Formula, System, Functional, Remark, Isotropic part of the ²⁹Si hyperfine tensor [MHz], Anisotropic ²⁹Si hyperfine constant b (A∥ = a + 2b) [MHz]
diamond cubic Si, "vanadium in an interstitial position, charge 0, spin 5/2, about Td symmetry, nucleus: Si with 4 Si at 2.36 Å, 6.09 Å from the atom with the most spin, mean of 24 alike", PBEsol on HSE06 geometries, the ground state is unsure; the isotropic part lacks core polarization, -3.27, -0.16